Simulation summary

formula & system & method & remark & d(O_ads–Rh_surf), shortest [Å] & longest O–H bond in the adsorbed species [Å] \\
\hline
H$_2$O adsorbed on the (211) face of rhodium already covered with 1.7 cyclopentadienyl ligands per square nanometer & A = 1.78 nm² & rev-vdW-DF2 & the search may have missed a lower arrangement of the layer & 2.33 & 0.99 \\